Simulation summary

Calculations on Sr4Zn3HgO8 in R-3m with DFT-HSE06 yield an enthalpy of mixing ΔH$_{mix}$ from the R$\bar{3}$m end members SrZnO$_{2}$ and SrHgO$_{2}$ of 6.332 meV atom⁻¹.